At the r2SCAN+rVV10 level, ZrSn2S6 (space group P-31c) (remark: doubtful: it includes the strain energy of another functional's geometry) shows a relative energy taking the P-31m atomic ordering with 67% unlike-species pairs as zero of -0.859 meV atom⁻¹.